Calculated properties

compound & symmetry & case & method & remark & highest zone-center phonon [cm-1] \\
\hline
hcp copper & P6$_3$/mmc & +3% uniaxial strain along [11-20] & DFT (r2SCAN) & without LO-TO splitting & 257 \\
LaIn$_3$ & Pm$\bar{3}$m & - & vdW-DF-cx & without LO-TO splitting & 138 \\
lithium indium oxide & P4/mmm & - & vdW-DF2 & without LO-TO splitting & 554 \\
rock-salt hafnium nitride & - & - & DFT (r2SCAN) & without LO-TO splitting & 500 \\
AgNi$_4$In & P$\bar{6}$m2 & - & MACE-MPA-0 (machine-learned potential) & without LO-TO splitting & 230 \\
LiCuBr$_2$ & P$\bar{4}$m2 & -0.75% biaxial strain in the (001) plane & PBE+D3(BJ) & without LO-TO splitting & 344 \\
Y$_2$ScInN$_4$ & Pmmm & - & DFT (PBE) & without LO-TO splitting & 573 \\
Al$_4$As$_3$Sb & R3m & +2% biaxial strain in the (0001) plane & DFT (PBE) & without LO-TO splitting & 358 \\
Al2AsSb & R3m & +1.2% shear strain between [0001] and [1-100] & DFT (PBEsol) & without LO-TO splitting & 356 \\
CoPt2Ni & Cmmm & - & PET-OMat-S (machine-learned potential) & without LO-TO splitting & 244 \\
Mg$_2$MoC$_2$F & P$\bar{6}$m2 & - & PET-MAD-S 1.6 (machine-learned potential) & without LO-TO splitting & 707 \\
Al$_5$P$_2$As$_3$ & R3m & - & DFT (PBE) & without LO-TO splitting & 441 \\
RuCo & Pm$\bar{3}$m & - & SCAN & doubtful; without LO-TO splitting & 218 \\
ZrSiC$_2$ & P3m1 & - & PET-OMAD-S (machine-learned potential) & without LO-TO splitting & 805 \\
In$_2$GaAl$_2$P$_5$ & R3m & - & DFT (PBEsol) & without LO-TO splitting & 446 \\
MgZnF$_4$ & Cmmm & +1.6% uniaxial strain along [010] & PET-MAD-S 1.6 (machine-learned potential) & without LO-TO splitting & 514 \\